DFT results

Within LAK on r2SCAN geometries, a Ga atom (bonded to 4 O; 3.45 Å from the defect) at interstitial H (charge -1; as H on metal; nearest metals Zn at 1.6 Å, In at 2.0 Å, In at 3.3 Å, Ga at 3.4 Å and In at 3.6 Å) in In-Ga-Zn oxide (amorphous, 2:2:1 metal atomic ratio) (remark: such values missed their lab check; a learned potential made the glass; usually not the lowest form at this charge; includes a lasting rearrangement of the glass; the sign means little, as η is near 1) is found to have a C_Q(⁷¹Ga) of -17.7 MHz.
the Ta_Rh defect 2.3 Å beneath the Al/Rh-terminated (110) surface of RhAl was studied in RPBE on rescaled rev-vdW-DF2 geometries (remark: the same calculation in rev-vdW-DF2 missed its lab check on pure metals), where its formation energy of substitutional Ta on the Rh site (referenced to the elemental solids) equals 2.57 eV and its impurity segregation energy, E(this site) − E(same site type 4.3 Å deep) equals -0.86 eV.
Within r²SCAN, Al3Sc [Pm-3m] (L12 structure, in shear on (111) along [11-2], other stresses relaxed) is found to have a relative volume change at 21% shear strain of 2.5 %, a relative volume change at 22.8% shear strain of 2.8 % and a relative volume change at 24.5% shear strain of 3.0 %.
Nb in place of one Si atom 0.3 Å below the Ni/Si-terminated NiSi(111) surface (axes b < a < c, Nb relaxes off the site) was studied in RPBE on rescaled rev-vdW-DF2 geometries (remark: the same calculation in rev-vdW-DF2 missed its lab check on pure metals), where its formation energy of substitutional Nb on the Si site (referenced to the elemental solids) equals 0.93 eV and its impurity segregation energy, E(this site) − E(same site type 4.9 Å deep) equals -0.61 eV.
Within r2SCAN+rVV10, one H2 molecule in glassy SiO_x at x = 1.5 (Si44O66 structural model) (at the bottleneck of one simulation cell, within a ring of 8 Si and 6 O, centered 2.05 Å from the nearest atom of the unperturbed glass, shortest contact H···O 2.05 Å) (remark: not checked against measurements; the glass is a bond-switching model) is found to have an energy barrier for permeation from the gas phase to the highest saddle point on the most favourable path through the glass of 0.49 eV, an ETS − E_min for diffusion (TS: highest point of the easiest path through the glass, min: lowest-energy site) of 0.63 eV and a zero-point vibrational energy correction to the permeation barrier height of 0.14 eV.
C2H5(ads) on RuAl(100) with Al termination and a precoverage of 9.3 Al/nm² (1.07 nm² surface supercell) was studied in optB88-vdW//rev-vdW-DF2 (remark: the same calculation in rev-vdW-DF2 missed its lab check on clean surfaces), where its ΔEf [CH4(g)/H2(g) reference] equals 0.83 eV and its adsorption energy penalty vs. the clean surface (positive = weaker binding) equals 0.16 eV.
atomic H adsorbed on amorphous HfO2 with 6.7 F per nm² (coverage of 0.84 nm⁻²) was studied in r2SCAN+rVV10 (remark: not checked against measurements; one small patch, and a learned potential made the glass; the surface is metastable, as it has a lower form), where its adsorption energy E_ads (negative = exothermic) equals -0.85 eV and its adsorption energy per half H2 molecule consumed, free H2 as reference equals 1.48 eV.
An H atom (of a hydroxyl; nearest O at 0.968 and 2.42 Å; its O has Zn at 2.07 Å (which has 5 O), In at 2.09 Å (4 O)) at an O vacancy holding two H (charge +2; as one H on metal and a hydroxyl; the missing O was bonded to 2 In, 1 Ga and 1 Zn; nearest metals Zn at 2.0 Å, Ga at 2.1 Å, In at 2.6 Å, In at 2.7 Å and Ga at 3.3 Å) in amorphous InGaZnO4 of low density (4.75 g/cm³) was studied in LAK on r2SCAN geometries (remark: such values missed their lab check, which had only other elements; a learned potential made the glass), where its ²H QCC (C_Q) equals 0.299 MHz and its quadrupolar asymmetry parameter ηQ equals 0.09.
Within r2SCAN + a Boltzmann size-effect model, tetragonal dihafnium silicide (Hf2Si) [I4/mcm] ((110)-oriented single crystal, current direction [001], completely diffuse boundary scattering at the surfaces) (remark: not checked against measurements; its bulk resistivity comes from a calculation that missed its lab check) is found to have a ρ(295 K) of a square wire, w = h = 5 nm of 27.0 μΩ cm, a ρ(295 K) of a square wire, w = h = 10 nm of 20.1 μΩ cm and a ρ(295 K) of a square wire, w = h = 20 nm of 16.6 μΩ cm.
(B, H) co-doped rutile TiO2 (1 Ti-site B and 1 interstitial H in 8 f.u.) (lowest-energy configuration found, relaxed to zero stress, space group P1, ideal rutile axes with a ≤ b, single domain at 0 K and constant strain) was studied in DFT-LDA (remark: the same calculation in r2SCAN+rVV10 missed its lab check; the cell is polar, so this may be a frozen ferroelectric's response; undoped rutile TiO2 comes out much too soft), where its mean static relative permittivity equals 74.5, its εa(0) equals 73.2, its zero-frequency dielectric constant for E ∥ b equals 81.7 and its static dielectric tensor component εcc equals 68.7.
Within HISS, an arsenic-on-silicon substitution in beta-trisilicon tetranitride [P6_3/m] (net spin moment: 1 μB for charge 0, 0 μB for charge -1, metastable defect configuration for charge -1) (remark: one charge is never the lowest (negative U); one vibration describes it poorly; such values missed their lab check) is found to have a SHR in charge state 0, from the geometry of charge state -1 of 36, an effective phonon energy at charge 0, 0/-1 configuration coordinate of 39 meV, a SHR in charge state -1, from the geometry of charge state 0 of 36, an effective phonon energy at charge -1, 0/-1 configuration coordinate of 36 meV, a PL FWHM (0 K, electron capture, initial charge 0) of 0.49 eV and a spectral width of the emission at T = 0 K (h⁺ capture, initial q = -1) of 0.58 eV.
The reaction [C5H14NSi]* + HfI4 → I* + [C5H14NSi]HfI3* at a full inhibitor layer of (dimethylamino)trimethylsilane (bound by SiMe3(NMe2) → SiC5H14N* + ½ H2; 1.9 per nm²) on bare Ru(0001) surface (1.57 nm² periodic slab, gas held at 10 Pa) was studied in transition-state theory on rev-vdW-DF2//r2SCAN+rVV10 (remark: not checked against measurements; an unconfirmed saddle; with estimated vibrations), where its log10 of the forward rate constant from the adsorbed state (s⁻¹) at 250 °C equals 6.8.
Within scalar-relativistic LDA, a two-atom system of uncharged Zr and Te in free space (lowest-lying state found, central collision (b = 0), energy in the centre-of-mass frame) (remark: not checked against measurements) is found to have a distance of closest approach r0 at E = 1 eV of 1.923 Å, a distance of closest approach r0 at E = 3 eV of 1.870 Å, a distance of closest approach r0 at E = 10 eV of 1.736 Å, a distance of closest approach r0 at E = 30 eV of 1.526 Å, a distance of closest approach r0 at E = 100 eV of 1.229 Å and a distance of closest approach r0 at E = 300 eV of 0.953 Å.
Within B2GP-PLYP-D3(BJ)//ωB97X-D3(BJ), the dissociative (e,2e) reaction of gas-phase LuS yielding Lu⁺ and atomic S (remark: not checked against measurements) is found to have a thermochemical threshold at 0 K of 10.40 eV.
The reaction Hf(NMe2)4 → Hf(NMe2)3* + NMe2* (Hf(NMe2)4 = tetrakis(dimethylamido)hafnium) at a full inhibitor layer of 1-octanethiol (bound by OctSH → C8H17S* + ½ H2; 6.1 per nm²), less one molecule per cell, on bare Cu(111) surface (1.48 nm² periodic slab, gas held at 10 Pa) was studied in transition-state theory on rev-vdW-DF2//r2SCAN+rVV10 (remark: not checked against measurements; a surface atom is drawn up, over an unknown barrier; from a constrained structure, not a true saddle; the final products' energy is unknown; the inhibitors move aside, over an unknown barrier; with estimated vibrations), where its log10 of the net rate per site in s⁻¹ at 150 °C, for this reaction in the absence of competing ones equals -86.4, its log10 of the net rate per site in s⁻¹ at 250 °C, for this reaction in the absence of competing ones equals -70.9 and its log10 of the net rate per site in s⁻¹ at 350 °C, for this reaction in the absence of competing ones equals -60.4.
Within r2SCAN+rVV10, the band of the Si-O stretch of OH bonded to Hf and Si (mixed with the motion of the slab's own bonds; one mode per cell) at the reacting site before the step Hf-O-H* + SiH3(NiPr2) → Hf-O-SiH3* + HNiPr2 (earlier: HfCl4 binds at O-H and loses Cl as HCl, then H2O replaces the grafted group's Cl with OH, releasing HCl (three times)) on α-cristobalite SiO2(101) with 4.9 single silanols per nm² (1.6 nm² cell) is found to have a mean length of the bonds involved in the stretch of 1.668 Å, a Cartesian force constant of the bonded pair projected onto the bond axis of 19.9 eV/Å² and a band composition (share of the assigned motion) of 41 %.